Simulation summary

formula & symmetry & system & theory & remark & result \\
\hline
tetragonal Ag$_2$Au & I4/mmm & +3% (001) biaxial strain & r2SCAN meta-GGA & without LO-TO splitting & highest zone-center phonon 151 cm⁻¹ \\
TeSeO6 & R-3 & +1.2% uniaxial strain along [0001] & PET-OMAD-S+D3(BJ) (machine-learned potential) & - & energy relative to the unstrained cell 0.895 meV/atom; uniaxial stress, positive in tension 2.230 GPa \\